First-principles data

crystal & space group & system & theory & remark & energy relative to the P$\bar{6}$2m phase [meV atom⁻¹] \\
\hline
half-Heusler ScAuSn & F-43m & - & WC & doubtful: it includes the strain energy of another functional's geometry & -133.7 \\
KS (potassium sulfide) & P6$_{3}$/mmc & wurtzite-type initial configuration & rSCAN & doubtful: it includes the strain energy of another functional's geometry & 769.8 \\
MgYPd intermetallic & P6$_{3}$/mmc & - & LDA (VWN) & doubtful: it includes the strain energy of another functional's geometry & 87.88 \\